Calculated properties

Calculations on the reaction Zr-O + H2 → Zr-H + H-O of one molecule with one Zr-O bond in glassy ZrO2 (before reaction, with the molecule by one 2.07 Å bond chosen for a low TS, which joins the attacked Zr (6 O neighbours) and the leaving O (3 Zr neighbours, at 126° and 129° to the bond)) with r2SCAN+rVV10 (remark: a learned potential made the glass; other bonds change too) yield a q_Bader(attacked Zr) of 2.68 e, a partial charge (Bader) on the leaving O of -1.30 e, a Bader charge on the attacking H atom of the molecule of -0.05 e and a net Bader charge on the transferring H of 0.03 e.

Calculations on the reaction Zr-O + H2O → Zr-OH + H-O of one molecule with one Zr-O bond in glassy Zr2Al2O7 (at one 1.97 Å bond picked for a low product, with the attacked Zr bonded to 6 O, and the leaving O to 3 Zr at angles of 104° and 146° to the bond, before the molecule comes) with r2SCAN+rVV10 (remark: a learned potential made the glass) yield a q_Bader(attacked Zr) of 2.61 e and a partial charge (Bader) on the leaving O of -1.28 e.